First-principles data

We ran HSE06, on r2SCAN+rVV10's cells on YAgZn2Te4 (space group P3m1) and found that its dE_g/dP (HSE06) is -57.4 meV per GPa.